DFT results

Compound	Space group	Case	Theory	V/N [Å³ per atom]
ZnRhMg	Amm2, No. 38	+2% biaxial strain parallel to (100)	DFT (PBEsol)	14.8
RhCuMnHf	F-43m, No. 216	-	mBEEF	15.3
ordered ZnS₀.₁₂₅Se₀.₈₇₅	P3m1, No. 156	-	DFT (PBEsol)	22.0
AlZr₄C₂Sb	P-6m2, No. 187	-	mBEEF	17.4
ordered Ge₀.₂₅Si₀.₇₅	R-3m, No. 166	-	DFT (r2SCAN)	20.7
AlLiTe₂	I4/mcm, No. 140	-	DFT (PBEsol)	25.8
AuK₂H	R-3m, No. 166	-	DFT (r2SCAN)	29.4
Sr₂BaO₃	Immm, No. 71	-	MS1	19.9